## rhombohedral germanium telluride
LDA results
elastic stiffness coefficient c33: 60.1 GPa
elastic stiffness coefficient c44: 44.6 GPa
elastic stiffness coefficient c66: 46.9 GPa